At the HSE06 level, Hf2N3Y [No. 164] (uniaxial strain ∥ [0001]: -1%) shows a near-Fermi-level density of states (DOS, window half-width ≈ 0.2 eV) of 0.208 states/eV per atom, a strain energy of 1.632 meV per atom and an axial stress under uniaxial loading (tensile positive) of -4.112 GPa.
According to PET-OMat-S (machine-learned potential), AgCu3Ni [No. 8] has a bulk modulus of 141 GPa.